Within DFT (PBE), the (10-10) facet of fully lithiated graphite (LiC6) (film 11.2 angstroms in thickness) is found to have a WF of 5.54 eV.
A (110)-oriented film of gold (Au) (with a thickness of about 13 Å) was studied in DFT (r2SCAN), where its WF equals 4.99 eV.
Within HSE06+D3(BJ), the (1 0 0) facet of tetragonal In3P2Sb in I-4m2, No. 119 (film 6.5 angstroms in thickness) is found to have a calculated bandgap energy of 0.65 eV.
A P atom occupying a Si lattice site (site 4 of 9) in rhombohedral GeSi9 in R3m, No. 160 (sublattice concentration 1/27) was studied in PET-OMAD-S (machine-learned potential), where its ΔE_sub equals 0.20 eV.
CoPtSi4 in P4/mmm was studied in DFT (PBE), where its DOS within ~0.2 eV of E_F equals 0.214 states/eV per atom.
The (1 1 0) facet of stishovite (silica) (film 6.0 angstroms in thickness) was studied in PBE+D3(BJ), where its ionization potential equals 8.13 eV. In the lab, SiO2 (amorphous) shows an ionisation energy of 9.4 eV.
Within PBE+D3(BJ), a sheet of InGaS2 in R3m (4 layers) (remark: doubtful) is found to have an E_vac − E_CBM of 5.36 eV.
The (11-20) facet of rhombohedral TiHfC in R3m, No. 160 (film 6.3 angstroms in thickness) was studied in DFT (LDA) (remark: doubtful: it includes the strain energy of another functional's geometry), where its surface energy per unit area equals 3.28 J/m^2.
Within PBE+SOC, a (110)-oriented film of cadmium selenide (CdSe) (with a thickness of about 8 Å) is found to have an ionization potential of 4.81 eV.
The (1 1 0) facet of cubic SnPd2Li in Fm-3m, No. 225 (film 6.7 angstroms in thickness) was studied in DFT (PBE) (remark: doubtful), where its DOS within ~0.2 eV of E_F equals 0.483 states/eV per atom.
The (111) surface of Zr3Al in Pm-3m (5.1 Å film) was studied in DFT (LDA), where its DOS within ~0.2 eV of E_F equals 1.996 states/eV per atom.
Within DFT (LDA), hexagonal CuBaP in P63/mmc, No. 194 is found to have a DOS within ~0.4 eV of E_F of 0.264 states/eV per atom.
The (0 1 0) facet of monoclinic Hf4CN3 in C2/m, No. 12 (film 8.0 angstroms in thickness) was studied in DFT (r2SCAN), where its average nearest-neighbor distance ⟨d_NN⟩ equals 2.170 angstrom, its extent of the slab's atomic coordinates along the surface normal equals 6.428 angstrom and its minimum nearest-neighbour distance equals 2.093 angstrom.
Within DFT (PBE), cubic iron disulfide is found to have an a of 5.405 angstrom. When it is measured, a = 5.429 Å (pyrite, polycrystal, natural mineral in ore, XRD Rietveld refinement).
The (0 1 0) facet of monoclinic NbTaP2 in Cm, No. 8 (film 8.4 angstroms in thickness) was studied in DFT (LDA) (remark: doubtful: it includes the strain energy of another functional's geometry), where its surface energy per unit area equals 3.13 J/m^2.
orthorhombic AlAuMn2 in Pmmm, No. 47 was studied in PET-OMat-S (machine-learned potential), where its incompressibility equals 100 GPa.
The (11-20) facet of trigonal Ge3SSeTe in P3m1, No. 156 (film 9.9 angstroms in thickness) was studied in DFT (PBEsol), where its average nearest-neighbor distance ⟨d_NN⟩ equals 2.520 angstrom, its extent of the slab's atomic coordinates along the surface normal equals 8.230 angstrom and its minimum nearest-neighbour distance equals 2.299 angstrom.
Within DFT (r2SCAN), Ta substituting for Nb in Nb2MoN3 in P-6m2 (1 in 8) (remark: doubtful: it includes the strain energy of another functional's geometry) is found to have a ΔE_sub of 0.10 eV.
Within DFT (PBE), a Ru atom occupying a Co lattice site (next to 6 Co, 1 Ge and 6 Si) in rhombohedral Co4GeSi3 in R3, No. 146 (sublattice concentration 1/16) is found to have a calculated energy of the lowest unoccupied state relative to the highest occupied state of 0.000 eV.
Within PBE+D3(BJ), a two-dimensional (2D) nanosheet of monoclinic Mo2WNbS8 in Pm, No. 6 (2-layer-thick film) is found to have an average nearest-neighbor distance ⟨d_NN⟩ of 2.405 angstrom, a height difference Δz between the highest and lowest atoms of 9.077 angstrom and an avg. interlayer spacing of 5.905 angstrom.
Within DFT (LDA), the (0 1 0) facet of orthorhombic NiCoB2 in Pmc21, No. 26 (film 11.7 angstroms in thickness) (remark: doubtful: it includes the strain energy of another functional's geometry) is found to have a surface energy per unit area of 2.94 J/m^2.
A two-dimensional (2D) nanosheet of CdCl2-type cadmium bromide in R-3m, No. 166 (1-layer slab) was studied in PBE+D3(BJ), where its E_vac − E_CBM equals 3.91 eV.
trigonal MoTaN2 in P-3m1, No. 164 was studied in DFT (PBE), where its elastic modulus C33 equals 763.1 GPa and its elastic modulus C44 equals 251.3 GPa.
tetragonal TlCu2Se2 in I4/mmm, No. 139 was studied in DFT (PBE), where its DOS within ~0.2 eV of E_F equals 0.444 states/eV per atom.